DFT results

r²SCAN+rVV10 predicts that K2Te2S in Cc has a cell volume per atom of 33.0 Å3/atom.
DFT (r2SCAN) gives Ca2CuAsF2 in P63/mmc a cell volume per atom of 17.1 Å3/atom.